First-principles data

Crystal, Symmetry, Case, Method, Computed widest gap in the density of states around EF [eV], Computed energy of the lowest unoccupied state relative to the highest occupied state [eV], experiment
Ba3W2O9, R-3c, -, r²SCANh, 4.875, 4.875, -
geikielite (MgTiO3), R-3, "In substituting for Mg, 1 in 8", DFT-HSE06, 4.958, 0.000, undoped MgTiO3 (R-3): band gap 3.7 eV (298 K)